First-principles data

compound & space group & case & theory & result \\
\hline
CdCN2 & R-3m & -2.4% biaxial strain in the (0001) plane & GLLB-SC & theoretical Eg 3.92 eV \\
PdCo2Ti3Si3 & Amm2 & - & MACE-MPA-0 (machine-learned potential) & bulk modulus 185 GPa \\